* Bi₂Te₃(0001) [R-3m]/AlGaN₂(100) [Pmc2₁] [wurtzite (11-20)] interface: r2SCAN+rVV10 work of separation 0.448 J/m², shortest distance across 2.88 Å, interface dipole -0.499 eV
* Ti₂O(01-11) [P-3m1]/ZnSnAs₂(110) [I-42d] interface: r2SCAN+rVV10 (remark: this method failed a lab check: work of separation) work of separation 1.90 J/m²
* P63/mmc C(0001) on P3121 AlPO4(0001): r2SCAN+rVV10 (remark: this method failed a lab check: work of separation) work of separation 0.228 J/m²
* Pnma YF3(010) on P-4m2 InGaSb2(100) [zincblende (110)]: r2SCAN+rVV10 work of separation 0.350 J/m², shortest distance across 2.53 Å, interface dipole -0.115 eV